Task: estimate the r²SCAN result for Pt2Ag4Au3 (space group C2/m).
Answer: states at the Fermi level 0.33 per eV per atom

Q: What does r²SCAN give for tetragonal Ti2Pt9Ge (space group P4/mmm)?
A: The states at the Fermi level is 0.30 per eV per atom.